Simulation summary

Within r²SCAN+rVV10 shifted to the HSE06 gap, Si6O7Cl10 [P21/m] is found to have a long-wavelength refractive index of 1.61, an electronic contribution to the dielectric constant of 2.58, an optical constant n at 589 nm of 1.62, a long-wavelength birefringence of 0.077, a birefringence at 589 nm of 0.081 and a Vd of 61.
Within r²SCAN shifted to the HSE06 gap, AgPd(IO3)3 [#2] is found to have a long-wavelength refractive index of 2.08, an electronic contribution to the dielectric constant of 4.34, an optical constant n at 589 nm of 2.15, a long-wavelength birefringence of 0.139, a birefringence at 589 nm of 0.155 and a Vd of 20.
Within r²SCAN+U shifted to the HSE06 gap, Fr2Cu3NiF10 [P-1] is found to have a long-wavelength refractive index of 1.55, an electronic contribution to the dielectric constant of 2.41, an optical constant n at 589 nm of 1.57, a long-wavelength birefringence of 0.044, a birefringence at 589 nm of 0.052 and a Vd of 51.
Within r²SCAN+rVV10 shifted to the HSE06 gap, Cs2CeAg2S4 (cesium cerium silver sulfide) [#12] is found to have a long-wavelength refractive index of 2.39, an electronic contribution to the dielectric constant of 5.73, an optical constant n at 589 nm of 2.89, a long-wavelength birefringence of 0.315, a birefringence at 589 nm of 0.925 and an absorption threshold for vertical transitions at α = 1 μm⁻¹ of 1.74 eV.
Ra3Y4O9 (radium yttrium oxide) [#155] was studied in r²SCAN shifted to the HSE06 gap, where its long-wavelength refractive index equals 1.96, its electronic contribution to the dielectric constant equals 3.84, its optical constant n at 589 nm equals 2.00, its long-wavelength birefringence equals 0.048, its birefringence at 589 nm equals 0.055 and its Vd equals 35.
Within r²SCAN shifted to the HSE06 gap, YAg2IO6 [R-3] is found to have a long-wavelength refractive index of 2.01, an electronic contribution to the dielectric constant of 4.06, an optical constant n at 589 nm of 2.06, a long-wavelength birefringence of 0.037, a birefringence at 589 nm of 0.044 and a Vd of 30.
Within r²SCAN+rVV10 shifted to the HSE06 gap, C14H18 [#14] is found to have a long-wavelength refractive index of 1.70, an electronic contribution to the dielectric constant of 2.88, an optical constant n at 589 nm of 1.72, a long-wavelength birefringence of 0.152, a birefringence at 589 nm of 0.173 and a Vd of 40.
Within r²SCAN shifted to the HSE06 gap, Dy5Tc2O12 (dysprosium technetium oxide) [#12] is found to have a long-wavelength refractive index of 2.51, an electronic contribution to the dielectric constant of 6.30, an optical constant n at 589 nm of 2.08, a long-wavelength birefringence of 0.806, a birefringence at 589 nm of 0.375 and an absorption threshold for vertical transitions at α = 1 μm⁻¹ of 1.31 eV.
Fr2NaNdBr6 (francium sodium neodymium bromide) [#225] was studied in r²SCAN+rVV10 shifted to the HSE06 gap (remark: 4f levels left out), where its long-wavelength refractive index equals 1.78, its electronic contribution to the dielectric constant equals 3.16, its optical constant n at 589 nm equals 1.81, its Vd equals 31, its absorption threshold for vertical transitions at α = 1 μm⁻¹ equals 5.45 eV and its computed onset energy in excess of the band gap Eg equals 0.14 eV.
Within r²SCAN+rVV10 shifted to the HSE06 gap, C11H9N5O8 [#9] is found to have a long-wavelength refractive index of 1.95, an electronic contribution to the dielectric constant of 3.82, an optical constant n at 589 nm of 2.12, a long-wavelength birefringence of 0.497, a birefringence at 589 nm of 0.625 and an absorption threshold for vertical transitions at α = 1 μm⁻¹ of 2.53 eV.
Within r²SCAN+rVV10 shifted to the HSE06 gap, C14H13AgClN5O4 [#11] is found to have a long-wavelength refractive index of 1.84, an electronic contribution to the dielectric constant of 3.37, an optical constant n at 589 nm of 1.92, a long-wavelength birefringence of 0.530, a birefringence at 589 nm of 0.663 and a Vd of 11.
PbMnI4 (lead manganese iodide) [#12] was studied in r²SCAN+U+rVV10 shifted to the HSE06 gap, where its long-wavelength refractive index equals 2.34, its electronic contribution to the dielectric constant equals 5.49, its optical constant n at 589 nm equals 2.49, its long-wavelength birefringence equals 0.140, its birefringence at 589 nm equals 0.183 and its Vd equals 12.
Within r²SCAN shifted to the HSE06 gap, Mg2ZnAsN [P4/mmm] is found to have a long-wavelength refractive index of 3.28, an electronic contribution to the dielectric constant of 10.8, an optical constant n at 589 nm of 3.59, a long-wavelength birefringence of 0.242, a birefringence at 589 nm of 0.135 and an absorption threshold for vertical transitions at α = 1 μm⁻¹ of 1.03 eV.
ZrH2Po [R3m] was studied in r²SCAN shifted to the HSE06 gap with spin–orbit coupling, where its long-wavelength refractive index equals 4.77, its electronic contribution to the dielectric constant equals 22.8, its optical constant n at 589 nm equals 3.42, its long-wavelength birefringence equals 0.800, its birefringence at 589 nm equals 1.168 and its absorption threshold for vertical transitions at α = 1 μm⁻¹ equals 0.70 eV.
Within r²SCAN+U shifted to the HSE06 gap, Na2SrMnV2O8 [#14] is found to have a long-wavelength refractive index of 1.97, an electronic contribution to the dielectric constant of 3.87, an optical constant n at 589 nm of 2.03, a long-wavelength birefringence of 0.004, a birefringence at 589 nm of 0.015 and a Vd of 19.
Zr6In2S (zirconium indium sulfide) [#225] was studied in r²SCAN shifted to the HSE06 gap (remark: The value of refractive_index_at_long_wavelengths lies beyond what a crystal can have, so it's doubtful), where its long-wavelength refractive index equals 9.09, its electronic contribution to the dielectric constant equals 82.6, its optical constant n at 589 nm equals 3.72, its absorption threshold for vertical transitions at α = 1 μm⁻¹ equals 0.20 eV, its computed onset energy in excess of the band gap Eg equals 0.08 eV and its absorption threshold for vertical transitions at α = 10 μm⁻¹ equals 0.34 eV.